an Hf3≡O• dangling bond near the a-HfO₂/1L MoS₂ interface (2.0 Å into the amorphous HfO2 from interface 1, Fermi level at the VBM of monolayer MoS2, against H2 molecules) was studied in HSE06+D3(BJ) (remark: one site in one model; not checked against measurements), where its formation energy of the defect in charge state -1 relative to the same site passivated by hydrogen equals 2.79 eV.
Within transition-state theory on optB88-vdW//r²SCAN+rVV10, the reaction Mo(CO)6 → MoC6O6(NH2)* (in which the surface's Si-N bond parts, with what it took from the surface in brackets) at a full inhibitor layer of acetic acid (bound by AcOH + NH2* → C2H3O2* + NH3; 4.3 per nm²), less one molecule per cell, on non-crystalline Si₃N₄ with 4.3 surface NH₂ and 4.3 surface NH per square nanometer (1.16 nm² periodic slab, gas held at 10 Pa) (remark: not checked against measurements; its edge-sharing tetrahedra may be unusually reactive; one patch of a glass that a learned potential made; the slab has a lower form; with estimated vibrations) is found to have a log10 of the net rate per site in s⁻¹ at 150 °C, for this reaction in the absence of competing ones of -11.7, a log10 of the net rate per site in s⁻¹ at 250 °C, for this reaction in the absence of competing ones of -9.5 and a log10 of the net rate per site in s⁻¹ at 350 °C, for this reaction in the absence of competing ones of -8.2.
Within transition-state theory on CCSD(T)//PBE0-D3(BJ), the gas-phase reaction GaMe2(iBu) → GaHMe2 + Me2C=CH2 (remark: not checked against measurements) is found to have a log10 of the high-pressure-limit unimolecular rate constant k∞ in s⁻¹ at 200 °C of -2.2, a log10 of the high-pressure-limit unimolecular rate constant k∞ in s⁻¹ at 300 °C of 0.4 and a log10 of the high-pressure-limit unimolecular rate constant k∞ in s⁻¹ at 400 °C of 2.3.
I atom loss from gas-phase SnF₂I⁻ to give SnF₂⁻ was studied in ωB97M-V//ωB97X-D3(BJ) (remark: not checked against measurements), where its ΔE_diss(0 K) equals 3.40 eV.
Within r²SCAN+rVV10, a single Pd adatom on free-standing pristine monolayer h-BN under 6% biaxial tensile strain (adsorption configuration, supercell of 72 atoms excluding the adatom) is found to have a top filled electronic level, measured from the vacuum level on the side where the atom sits of -5.02 eV and a LUMO energy relative to the vacuum level on the atom's side of -2.53 eV.
The reaction Hf(hfac)* + Hhfac(g) → Hf(hfac)2* + H* (on O) at a top Hf atom (originally bonded to 5 O) on clean surface of amorphous HfO₂ (1.19 nm² surface cell) was studied in r²SCAN+rVV10 (remark: not checked against measurements; a state may be metastable; crowded by its periodic images; one patch of a glass that a learned potential made), where its energy change on ligand uptake equals -1.48 eV.
An O atom (bonded to 2 In and 2 Zn; 3.51 Å from the defect) at an O vacancy (charge 0; the missing O was bonded to 2 In and 2 Zn; nearest metals In at 2.0 Å, Zn at 2.0 Å, Zn at 2.1 Å, In at 2.4 Å and Zn at 3.4 Å) in a-In-Zn-O (cation ratio In:Zn = 1:2) was studied in HSE06 on r²SCAN geometries (remark: such values missed their lab check; a learned potential made the glass; it may ionize in a larger cell), where its ¹⁷O quadrupolar coupling constant C_Q equals 2.23 MHz.
an adsorbed Mo monomer on Ta(110) stretched biaxially by 3% was studied in RPBE (remark: not checked against measurements), where its adatom migration barrier for hopping in the most favourable direction equals 0.708 eV.